DFT results

BeVF₄ [Cmcm] | derived from displacements and Berry phases for the dielectric response (r2SCAN+rVV10) | wavenumber of the lowest infrared-active vibration 142 cm^-1